[r2SCAN] rhombohedral CdZn4SeTe4 (space group R3m, No. 160), biaxial ε∥ = +2.4%, (10-10) plane: calculated Eg = 0.61 eV
[OFR2] trigonal InGa2N2As (space group P3m1, No. 156), at 15 GPa: calculated Eg = 0.00 eV